crystal	case	functional	remark	number of film–electrode N–N contacts per unit area [per nm²]	minimum N–N contact distance across the film/electrode interface [angstrom]	mean contact length d_mean between the film's nitrogen and the electrode's nitrogen [angstrom]	2D density of Sc(film)···N(electrode) close contacts [per nm²]	shortest contact distance between film Sc and electrode N atoms [angstrom]	average Sc–N contact length (Sc in the film, N in the electrode) [angstrom]
TiN/Ga0.67Sc0.33N/TiN stack in short circuit ((0001)-oriented wurtzite film, N-terminated (111) electrodes)	ordered-alloy slab of 8 cation planes, minority cations forming zigzag chains, NaCl-structure TiN strained to fit the slab, abrupt single-domain approximation, interface where the polarization points into the slab	r2SCAN+rVV10	not checked against measurements	7.0	1.43	1.43	3.5	2.16	2.16